Simulation summary

Crystal, Symmetry, System, Functional, Remark, Result
Cd1 Mg1 S8 Sc4, F-43m, -, GGA-PBEsol, doubtful, static dielectric constant ε_0 16.0
Ag1 F2 Ni1, R-3m, -, r²SCAN, -, largest local spin magnetic moment μ_spin 1.712 μ_B; ⟨v_F⟩ 5.556 10⁵ m/s
Y2ZrRh3, P-3m1, "(10-10) surface, 12.2 Å film", HSE, -, calculated energy band gap 0.00 eV
Ca1 N6 Zr5, C2/m, -, GGA-PBEsol, -, heat of formation -1.85 eV per atom
Ga6P2As3Sb, Cm, "(010) surface, 17.9 Å film", r²SCAN, -, calculated energy band gap 1.15 eV
cadmium sulphide, Pmmn, "selenium at the sulfur position (Se_S) (site 1 of 2), substitution level 1/12", GGA-PBEsol, -, energy of substitution 0.19 eV
Sn2 Sr1 Te3 (11-20), P-3m1, slab thickness = 4.5 Å, HISS, doubtful: it includes the strain energy of another functional's geometry, surface energy per unit area 0.21 J m-2
Co1 Cu4 Mo2 Nb6 Ni3, Fmm2, -, GGA-PBEsol, -, magnetization M 0.03 μB/atom
Ag1 Mg1 Zn1, P-6m2, -, BEEF-vdW, -, N(E) within ~0.4 eV of E_F 0.270 states/eV per atom
Ti3Sn, Pm-3m, "Si substituting for Ti, 1 in 24", r2SCAN+SOC, -, N(E) within ~0.4 eV of E_F 1.250 states/eV per atom
Ba2 Cu3 O2 Se2 (100), I4/mmm, slab thickness = 4.0 Å, MACE-MPA-0 (machine-learned potential), -, surface energy per unit area 0.48 J m-2
Au1 Sn2 Sr1 (001), Cmcm, slab thickness = 9.3 Å, v2-sregTM, -, N(E) within ~0.2 eV of E_F 0.468 states/eV per atom
Pd5CuGa6, Cmmm, "(010) surface, 13.0 Å film", HSE, -, calculated energy band gap 0.00 eV
Hf2V3Fe, R-3m, "Ta substituting for Hf, 1 in 8", GGA-PBEsol, -, N(E) within ~0.4 eV of E_F 0.946 states/eV per atom
Hf3ZrN2, P-3m1, -, GGA-PBEsol, -, N(E) within ~0.4 eV of E_F 0.676 states/eV per atom
orthorhombic lanthanum gallate, -, "carbon at the oxygen position (C_O) (site 1 of 2), substitution level 1/24", r2SCAN+rVV10, -, energy of substitution 8.42 eV
ScAg8Zn4, C2/m, -, WC, -, N(E) within ~0.4 eV of E_F 0.442 states/eV per atom
ordered PdSe0.5S1.5 (100), P21, slab thickness = 11.5 Å, r²SCAN, -, ionization potential (IP) 4.98 eV
Fe5Ag2Pt2Ni, Pmm2, -, r²SCAN, -, magnetization M 1.65 μB/atom
cobalt aluminide (001), P213, slab thickness = 6.8 Å, LDA, -, WF 4.72 eV
Ge2 Sb1 Ti5, I4/mcm, "neutral vacant germanium site (Vac_Ge), 32-atom host supercell, chemical potentials taken from the elemental phases", PET-OMAD-S (machine-learned potential), -, defect formation energy 3.37 eV
F6 Ir1 Li1, R-3, "calcium at the lithium position (Ca_Li), substitution level 1/4", MS0, "doubtful: the cells may differ in a second way, such as a distortion that only some of them made, so their differences needn't come from the stated change", N(E) within ~0.4 eV of E_F 0.375 states/eV per atom
Hf1 Mg2 O4, Fd-3m, "neutral vacant hafnium site (Vac_Hf), 28-atom host supercell, chemical potentials taken from the elemental phases", PET-OMat-S (machine-learned potential), -, defect formation energy 14.14 eV
Ba1 Mg1 O2, P3121, -, GGA-PBEsol, -, heat of formation -2.63 eV per atom
C4 Mo1 Nb1 Si2, P3m1, -, rev-vdW-DF2, -, N(E) within ~0.4 eV of E_F 0.473 states/eV per atom
Br2 Li5 N1, Immm, "tellurium at the bromine position (Te_Br), substitution level 1/8", TASK, -, total magnetic moment per cell 1.001 μ_B; largest local spin magnetic moment μ_spin 0.236 μ_B
NiAs-type AlP, P63/mmc, "(11-20) surface, 10.7 Å film", SevenNet-0 (machine-learned potential), -, surface energy per unit area 0.62 J m-2
silver indium diselenide, -, "(11-20)-cut slab, ca. 9 Å thick, in the ordered crystal's own setting, outermost Se sites occupied by S", r²SCAN, -, electron affinity (EA) 4.73 eV
As1 Au2 Bi1 Cs4, Amm2, -, r2SCAN+D3(BJ)-ATM, -, calculated largest energy gap near the Fermi level 1.219 eV; calculated HOMO-LUMO energy gap ΔE_HL 1.219 eV
C2 O1 Zr6 (010), Pnnm, slab thickness = 8.5 Å, HSE, -, N(E) within ~0.2 eV of E_F 0.664 states/eV per atom
O6 Sr1 W2 (010), C2/m, slab thickness = 8.8 Å, HSE, -, ionization potential (IP) 6.65 eV
In3 S1 Se2, P3m1, "phosphorus at the selenium position (P_Se) (site 1 of 4), substitution level 1/12", M08-HX, doubtful, calculated largest energy gap near the Fermi level 1.899 eV; calculated HOMO-LUMO energy gap ΔE_HL 1.899 eV